First-principles data

[DFT-PBEsol] CuGaGe (space group F-43m): mean atomic volume = 16 Å³ per atom
[DFT (LDA)] Al2Ga2N3Sb (space group Cmm2, no. 35): mean atomic volume = 14 Å³ per atom
[DFT-PBEsol] In3Ni3Rh3ScY2 (space group Imm2, no. 44): mean atomic volume = 17 Å³ per atom
[hybrid DFT (HSE06)] Rb2LiIrBr6 (space group P-3m1), -2.4% biaxial strain in the (11-20) plane: mean atomic volume = 31 Å³ per atom
[N12] V2FeNi9 (space group Immm): mean atomic volume = 11 Å³ per atom
[B1WC] HfZnO3 (space group R3c, no. 161): mean atomic volume = 11 Å³ per atom
[hybrid DFT (HSE06)] Ga6InP7 (space group R3m, no. 160), -2% biaxial strain in the (0001) plane: mean atomic volume = 20 Å³ per atom
[optB88-vdW] MoHfSe2Te2 (space group P-3m1, no. 164): mean atomic volume = 26 Å³ per atom
[DFT-PBEsol] InGa3N4 (space group P-43m), +2% uniaxial strain along [110]: mean atomic volume = 12 Å³ per atom
[DFT (r2SCAN)] Ca3As2P (space group P-62m), -0.75% uniaxial strain along [0001]: mean atomic volume = 25 Å³ per atom
[PBEsol+D3(BJ)] KBaAs (space group F-43m): mean atomic volume = 36 Å³ per atom
[DFT-PBEsol] CoTa8Si3 (space group P422, no. 89): mean atomic volume = 16 Å³ per atom